DFT results

MnBr$_2$, freestanding sheet, on the lattice of MnCl2 by PBE → lowest zone-centre optic mode frequency (negative when imaginary) 80.08 cm-1
Pb5S4Se (I-4m2) by PBEsol → cell volume per atom 36 A^3/atom
LiInO2 (R-3m), -1.5% uniaxial strain along [0001] by LAK → cell volume per atom 11 A^3/atom
PdZnAl4 (I422), -1.2% biaxial strain in the (100) plane by LDA → calculated band gap E$_g$ 0.0 eV
zinc-blende NbN by PET-OMat-S (machine-learned potential) → E − E(P63/mmc) 359.9 meV atom⁻¹
HfSiC$_2$ (P3m1, #156), +1.5% biaxial strain in the (0001) plane by PBE → calculated min. direct gap 0.959 eV
AgLaNCl (R3m, #160), +2% biaxial strain in the (0001) plane by SevenNet-l3i5 (machine-learned potential) → E$_{strain}$ 7.113 meV atom⁻¹, mean in-plane normal stress in the tension-positive convention 2.716 GPa
CuAlO$_2$ (P4mm, #99) by PBE → enthalpy of formation -1.3 eV atom⁻¹
YReFe11 (Imm2) by PBE → enthalpy of formation 0.0 eV atom⁻¹
In$_2$AlGaO$_6$ (R3, #146), +2.4% biaxial strain in the (0001) plane by r2SCAN → E$_{strain}$ 16.14 meV atom⁻¹, mean in-plane normal stress in the tension-positive convention 9.718 GPa
GeTe, freestanding sheet by PBE → mean 2D Young's modulus 38.14 N/m
Cu3Au-type PtNi$_3$ by PBEsol → mass density 13.21 g/cm³, ⟨d$_{NN}$⟩ 2.546 Å, unit-cell parameter a 3.600 Å, mean bond length between the Pt site and its 12 nearest neighbours 2.546 Å [experimental value: a = 3.65 Å (L1_2)]